| Crystal | Space group | Theory | Result |
|---|---|---|---|
| PtGeSeS2 | C2/m | r2SCAN+rVV10 | electron mass (along b) 0.35 m_e; electron mass (at 17° from [101]) 0.43 m_e; electron mass (at 8° from [10−1]) 0.57 m_e |
| full-Heusler Ni2ZrSn | - | DFT-r2SCAN | interband ε2 (3 eV) 15; interband ε2 (5 eV) 11 |
| MnTiTe3 | R-3 | r2SCAN+rVV10 | electrons per atom (filled shells, Mn 3d) 5.4; band centre from the Fermi level (filled shells, Mn 3d) -3.66 eV; electrons per atom (filled shells, Ti 3d) 2.8; band centre from the Fermi level (filled shells, Ti 3d) -2.55 eV; electrons per atom (filled shells, Te 5s) 1.8; band centre from the Fermi level (filled shells, Te 5s) -11.52 eV |
| Mn3TiO8 | P63mc | r2SCAN+U | shear modulus 82.5 GPa; Young's modulus 209 GPa; Poisson ratio 0.27; density 4.52 g/cm³; hydrostatic bulk modulus 147 GPa; universal anisotropy index 0.24 |
| Fe4OF7 | Cm | r2SCAN+U | mean Bader charge (Fe) 1.70 e; mean Bader charge (O) -1.23 e; mean Bader charge (F) -0.80 e |
| Sr2AgSn3 | Pmm2 | DFT-r2SCAN | reflectance (450 nm) 47 %; reflectance (550 nm) 50 %; reflectance (633 nm) 44 %; reflectance (650 nm) 44 % |
| Ge3AsTe6 | P21/m | r2SCAN+rVV10 | elastic constant (C11) 42.7 GPa; elastic constant (C12) 28.6 GPa; elastic constant (C13) 19.4 GPa; elastic constant (C22) 72.6 GPa; elastic constant (C23) 16.4 GPa; elastic constant (C33) 31.4 GPa |
| PtAu2Sn2Sb2 | C2/m | DFT-HSE06 | calculated band gap with spin-orbit coupling 0.00 eV |